The (11-20) surface plane of GaAlPSb [No. 160] (4.1 Å slab) was studied in DFT-PBE (remark: doubtful: it includes the strain energy of another functional's geometry), where its surface energy equals 0.43 J/m².
Within DFT-PBEsol, ordered Ge0.5Sn2.5N4 [No. 6] is found to have a volume of 15.6 Å³ per atom.
Within DFT-PBEsol, SnGeS3Se [P1] is found to have a mean electronic relative permittivity of 6.521 and a long-wavelength refractive index (mean over directions) of 2.554.
Within B3LYP, a sheet of 2H-SnS2 [P-3m1] (2 layers) is found to have an ionization energy of 7.46 eV. In the lab, SnS2 (P-3m1) shows an ionisation energy of 6.44 eV (single crystal, 300 K, slight surface contamination, possible band bending, XPS).